DFT results

formula; space group; system; functional; remark; result
La2Ti2SiO9; C2/m; interstitial H, in the growth that favours it most; r²SCAN with HSE06 band edges; further charges may be stable; formation energy in the +1 charge state with the Fermi level at the valence band maximum -2.30 eV
Ag3FeF8; P1, no. 1; (010) slab, F termination above F and 2 Ag, from the bulk band edges; r2SCAN; -; E_vac − E_VBM 6.88 eV
Cu2ZnSiSe4; Pmn2_1, no. 31; Si antisite on the Zn site (Si_Zn); HSE06; further charges may be stable; "no-phonon line energy for electron trapping by the defect in charge state +1 1.04 eV; reorganization energy for electron capture by the q = +1 defect 0.34 eV; PL band maximum ħω_max for radiative capture of a CBM electron in charge state +1 0.69 eV; emission linewidth at 300 K for electron capture by the +1 charge state 0.33 eV"
BeCdSi2P4; I-4, no. 82; C-for-P substitution (C_P), in the growth that favours it most; r²SCAN with HSE06 band edges; -; "formation energy in the +1 charge state with the Fermi level at the valence band maximum 2.72 eV; formation energy in the 0 charge state with the Fermi level at the valence band maximum 2.74 eV; formation energy in the -1 charge state with the Fermi level at the valence band maximum 2.79 eV"